monoclinic hafnia, complex of a substitutional Nb impurity at the Hf site and a native O interstitial, charge -2, spin 1/2, about C1 symmetry, nucleus: Hf with 7 O at 2.04 to 2.24 Å, 4.14 Å from the atom with the most spin
functional: hybrid DFT (HSE06)
atomic spin population (Voronoi partitioning): 0.002 electrons
d-projected spin magnetization within the atom's PAW sphere: 0.002 electrons

m-zirconium dioxide, substitutional W impurity at the Zr site, charge -1, spin 3/2, about C1 symmetry, nucleus: Zr with 7 O at 2.05 to 2.27 Å, 3.18 Å from the atom with the most spin
functional: hybrid DFT (HSE06)
atomic spin population (Voronoi partitioning): 0.008 electrons
net s-electron spin within the atom's projector augmented-wave sphere: 0.002 electrons
d-projected spin magnetization within the atom's PAW sphere: 0.005 electrons

HZO (Pc), complex of a substitutional Al impurity at the Zr site and the O vacancy, polar orthorhombic phase, Hf and Zr in alternate (001) planes, charge 0, spin 1/2, on the O site with 2 Hf and 2 Zr at a mean 2.19 Å, about C1 symmetry, nucleus: O with 2 Hf at 2.11 to 2.19 Å and 2 Zr at 2.19 to 2.36 Å, 4.11 Å from the atom with the most spin
functional: r2SCAN on HSE06 geometries
atomic spin population (Voronoi partitioning): 0.049 electrons

cubic gallium phosphide, substitutional Pt impurity at the Ga site, charge +1, spin 1, about Cs symmetry, nucleus: Ga with 4 P at 2.35 to 2.38 Å, 3.9 Å from the atom with the most spin
functional: DD-PBE0 on HSE06 geometries
remark: the ground state is unsure
atomic spin population (Voronoi partitioning): 0.025 electrons

wurtzite gallium nitride (P6$_3$mc), complex of a substitutional Be impurity at the Ga site and a substitutional P impurity at the N site, charge 0, spin 1/2, about Cs symmetry, nucleus: Ga with 3 N at 1.92 to 1.94 Å and 1 P at 2.24 Å, 2.24 Å from the atom with the most spin, mean of 2 alike
functional: r2SCAN on HSE06 geometries
atomic spin population (Voronoi partitioning): 0.011 electrons

diamond-cubic germanium (Fd$\bar{3}$m), complex of substitutional C and a lattice vacancy, at the measured lattice, charge -2, spin 1, about Cs symmetry, nucleus: Ge with 3 Ge at 2.49 to 2.52 Å, 4.19 Å from the atom with the most spin, mean of 2 alike
functional: DD-PBE0 on HSE06 geometries
atomic spin population (Voronoi partitioning): 0.152 electrons

3C-SiC (F-43m), B on C's site next to B on C's site, 3C polytype, charge +1, spin 1/2, about Cs symmetry, nucleus: C with 4 Si at 1.89 to 1.90 Å, 2.97 Å from the atom with the most spin
functional: r2SCAN on HSE06 geometries
remark: probably depends on the cell's size
atomic spin population (Voronoi partitioning): 0.098 electrons

zinc-blende SiGe (F-43m), Se on Si's site, an ordered alloy, charge +1, spin 1/2, about Td symmetry, nucleus: Ge with 4 Si at 2.40 Å, 3.78 Å from the atom with the most spin, mean of 12 alike
functional: hybrid DFT (HSE06)
atomic spin population (Voronoi partitioning): 0.009 electrons
net s-electron spin within the atom's projector augmented-wave sphere: 0.002 electrons
spin-up minus spin-down p occupation in the atom's PAW sphere: 0.002 electrons
d-projected spin magnetization within the atom's PAW sphere: 0.001 electrons

wurtzite AlN (P63mc), C on N's site next to Ca on Al's site, charge +1, spin 1/2, about Cs symmetry, nucleus: C with 3 Al at 1.97 to 1.98 Å and 1 Ca at 2.31 Å, part of the defect, 3.75 Å from the atom with the most spin
functional: r2SCAN on HSE06 geometries
remark: this charge is never the stable one
atomic spin population (Voronoi partitioning): -0.003 electrons

hexagonal La2O3 (P-3m1), Ge on La's site next to interstitial O, charge 0, spin 1/2, about C1 symmetry, nucleus: La with 7 O at 2.36 to 2.72 Å, 2.63 Å from the atom with the most spin
functional: hybrid DFT (HSE06)
remark: this charge is never the stable one
atomic spin population (Voronoi partitioning): -0.003 electrons
d-projected spin magnetization within the atom's PAW sphere: -0.002 electrons

low quartz (silica), substitutional Tc impurity at the Si site, charge +1, spin 1, about C2 symmetry, nucleus: Si with 4 O at 1.59 to 1.67 Å, 3.21 Å from the atom with the most spin, mean of 2 alike
functional: DD-PBE0 on HSE06 geometries
atomic spin population (Voronoi partitioning): 0.006 electrons

alpha-aluminum oxide, complex of a substitutional Hf impurity at the Al site and a native O interstitial, charge 0, spin 1/2, about C1 symmetry, nucleus: Hf with 7 O at 2.00 to 2.21 Å, part of the defect, 3.8 Å from the atom with the most spin
functional: PBEsol on HSE06 geometries
remark: this charge is never the stable one
atomic spin population (Voronoi partitioning): 0.020 electrons

h-BN (P63/mmc), C on B's site next to Mg on B's site, at the measured lattice, charge +1, spin 1/2, about C1 symmetry, nucleus: C with 3 N at 1.31 to 1.40 Å, part of the defect, 4.02 Å from the atom with the most spin
functional: r2SCAN on HSE06 geometries
atomic spin population (Voronoi partitioning): -0.001 electrons

hafnon (hafnium silicate), substitutional Sc impurity at the Hf site, charge +1, spin 1, about C1 symmetry, nucleus: Sc with 8 O at 2.05 to 2.77 Å, part of the defect, 2.29 Å from the atom with the most spin
functional: hybrid DFT (HSE06)
remark: a lower, rearranged state exists
atomic spin population (Voronoi partitioning): -0.007 electrons
net s-electron spin within the atom's projector augmented-wave sphere: -0.001 electrons
spin-up minus spin-down p occupation in the atom's PAW sphere: -0.002 electrons
d-projected spin magnetization within the atom's PAW sphere: -0.008 electrons

anatase (titanium dioxide), complex of a substitutional Y impurity at the Ti site and a substitutional Y impurity at the Ti site, charge -1, spin 1/2, about C1 symmetry, nucleus: Y with 6 O at 2.10 to 2.28 Å, part of the defect, 4.64 Å from the atom with the most spin
functional: DD-PBE0 on HSE06 geometries
atomic spin population (Voronoi partitioning): 0.000 electrons

bixbyite yttria, complex of a substitutional Hf impurity at the Y site and a substitutional Hf impurity at the Y site, charge -1, spin 1/2, on the Y site with 6 O at a mean 2.28 Å and the Y site with 6 O at a mean 2.28 Å, about C1 symmetry, nucleus: Hf with 5 O at 2.07 to 2.26 Å, part of the defect, 3.88 Å from the atom with the most spin
functional: PBEsol on HSE06 geometries
atomic spin population (Voronoi partitioning): 0.009 electrons

beta-Si3N4 (P63/m), Pb on Si's site, charge -1, spin 1/2, about Cs symmetry, nucleus: Si with 4 N at 1.66 to 1.76 Å, 3.22 Å from the atom with the most spin, mean of 2 alike
functional: DD-PBE0 on HSE06 geometries
remark: this charge is never the stable one
atomic spin population (Voronoi partitioning): 0.006 electrons

zircon (ZrSiO$_4$), complex of interstitial H and interstitial H, charge -1, spin 1/2, about C1 symmetry, nucleus: Zr with 8 O at 2.15 to 2.30 Å and 2 H at 2.29 to 2.46 Å, 3.63 Å from the atom with the most spin
functional: r2SCAN on HSE06 geometries
remark: this charge is never the stable one
atomic spin population (Voronoi partitioning): 0.166 electrons

silicon-I, complex of substitutional B and substitutional Se, charge 0, spin 1/2, about Cs symmetry, nucleus: Si with 3 Si at 2.34 to 2.35 Å and 1 Se at 2.53 Å, with the most spin, mean of 2 alike
functional: DD-PBE0 on HSE06 geometries
remark: probably depends on the cell's size
atomic spin population (Voronoi partitioning): 0.104 electrons

sinoite (disilicon dinitride oxide), substitutional Ni impurity at the Si site, charge 0, spin 2, about C1 symmetry, nucleus: Si with 1 O at 1.61 Å and 3 N at 1.71 to 1.75 Å, 3.09 Å from the atom with the most spin
functional: r2SCAN on HSE06 geometries
atomic spin population (Voronoi partitioning): 0.004 electrons

rutile SnO2 (P42/mnm), Rh on Sn's site, charge 0, spin 1/2, about D2h symmetry, nucleus: Rh with 6 O at 1.97 to 2.01 Å, part of the defect and with the most spin
functional: PBEsol on HSE06 geometries
atomic spin population (Voronoi partitioning): 0.588 electrons

magnesium oxide (Fm$\bar{3}$m), substitutional Nb impurity at the Mg site, charge +1, spin 1, about D4h symmetry, nucleus: Nb with 6 O at 2.11 to 2.18 Å, part of the defect and with the most spin
functional: hybrid DFT (HSE06)
atomic spin population (Voronoi partitioning): 1.502 electrons
net s-electron spin within the atom's projector augmented-wave sphere: 0.010 electrons
spin-up minus spin-down p occupation in the atom's PAW sphere: 0.011 electrons
d-projected spin magnetization within the atom's PAW sphere: 1.464 electrons

zinc-blende gallium arsenide, complex of Ga on the As site and a substitutional Zn impurity at the Ga site, charge 0, spin 1/2, about Cs symmetry, nucleus: As with 4 Ga at 2.45 to 2.46 Å, 4.02 Å from the atom with the most spin, mean of 2 alike
functional: r2SCAN on HSE06 geometries
remark: probably depends on the cell's size
atomic spin population (Voronoi partitioning): 0.060 electrons